fcc Ir (Fm-3m), (001) surface, 5.8 Å film
functional: AM05
remark: doubtful: it includes the strain energy of another functional's geometry
surface formation energy: 3.24 J/m^2

MgZnO2 (I41/amd), (001)-oriented surface, 8.6 Å film
functional: PBE
average nearest-neighbor distance: 2.122 Å
height difference between the highest and lowest nuclei in the film: 6.599 Å
minimum distance between any two atoms: 2.091 Å

fcc Cu, (110)-oriented surface, 10.1 Å film
functional: PW91
surface formation energy: 1.93 J/m^2
experiment: Cu (fcc, Fm-3m): mean surface energy = 1.7 J/m²

ScRuP (P-62m)
functional: MACE-MPA-0 (machine-learned potential)
formation enthalpy: -1.17 eV/atom

KMgAs (P63mc), (11-20)-oriented surface, 8.9 Å film
functional: revPBE+D3
EA: 1.34 eV

Sm-type Li, neutral v(Li) defect (site 2 of 2), 48-atom cell, from the pure elements
functional: LAK
remark: doubtful: it includes the strain energy of another functional's geometry
E_form: 0.67 eV

TaS2 (R-3m), sheet, 3 layers
functional: RPBE
density of states within about 0.2 eV of the Fermi energy: 0.482 states/eV per atom

hexagonal MoSi2, (0001)-oriented surface, 11.0 Å film
functional: r²SCAN
remark: doubtful: it includes the strain energy of another functional's geometry
surface formation energy: 2.13 J/m^2

wurtzite CdSe, neutral O(i) defect, 36-atom cell
functional: HSE06@PBE
remark: doubtful: the step to a band edge, which was taken from another method's bands, may not hold here
theoretical largest spacing between adjacent energy levels near the Fermi level: 1.500 eV
theoretical ε(lowest unoccupied) − ε(highest occupied): 1.500 eV
experiment: undoped CdSe (wurtzite, P63mc): band gap = 1.73 eV

gallite (CuGaS2), (110)-oriented surface, 7.6 Å film
functional: LDA
theoretical electronic band gap: 1.18 eV
experiment: bulk CuGaS2 (chalcopyrite, I-42d): band gap = 2.43 eV (300 K)

perovskite KTaO3, Pb(K) defect, 25% Pb
functional: PBE
remark: doubtful
net μ_spin per cell: 0.261 Bohr magnetons
maximum atom-resolved spin moment: 0.053 Bohr magnetons

InAl2PAs2 (I-4m2), (100)-oriented surface, 8.1 Å film
functional: PET-MAD-S 1.6 (machine-learned potential)
surface formation energy: 0.75 J/m^2

WMoS2Te2 (P3m1)
functional: LAK
theoretical largest spacing between adjacent energy levels near the Fermi level: 0.588 eV
theoretical ε(lowest unoccupied) − ε(highest occupied): 0.588 eV

Ge3Sn (P-3m1), (10-10)-oriented surface, 7.2 Å film, hydrogen-capped
functional: HSE06
EA: 3.50 eV

Si5C4Ge (I-4), neutral Ge(Si) defect (4-fold site), 40-atom cell, from the pure elements
functional: r²SCAN
E_form: 1.10 eV

AuI (P42/ncm), sheet, 1 layer
functional: HSEsol
VBM depth below vacuum: 5.57 eV

Pt6ZnSn (P4/mmm), Ga(Zn) defect, 1 in 4
functional: PBE
a: 5.652 Å
c-axis length: 3.994 Å
mean distance between the dopant and its 12 nearest neighbours: 2.807 Å
volumetric strain based on volume per atom: 0.090 %

Hf2ZrS4Te2, neutral v(Hf) defect in a sheet, 36-atom cell
functional: r²SCAN
EA: 5.91 eV

SnGe3Se2S2 (Pm)
functional: PBEsol
cell volume per atom: 22.2 Å³ per atom

Ge5Si (Imm2), (100)-oriented surface, 8.1 Å film, hydrogen-capped
functional: PBE0@PBE
theoretical electronic band gap: 2.37 eV

CrB (Cmcm), (001) surface, 8.7 Å film
functional: PBEsol
surface formation energy: 4.33 J/m^2

PtPdGe2 (Pmn21), (100)-oriented surface, 9.1 Å film
functional: r²SCAN
remark: doubtful: it includes the strain energy of another functional's geometry
surface formation energy: 1.32 J/m^2

MnZnSe2 (R3m), Cr(Mn) defect (site 2 of 2), 12.5% Cr
functional: PBEsol+U
net μ_spin per cell: 39 Bohr magnetons
maximum atom-resolved spin moment: 4.553 Bohr magnetons

Ni2Cu5 (C2/m), (100)-oriented surface, 7.9 Å film
functional: AM05
remark: doubtful
density of states within about 0.2 eV of the Fermi energy: 0.730 states/eV per atom